Calculated properties

Calculations on SiSSe (C2/m, monoclinic) (biaxially strained by -3% in the (001) plane) with r2SCAN+D3(BJ) yield a min. optical phonon freq. at Γ (imag. as negative) of 64.40 cm⁻¹.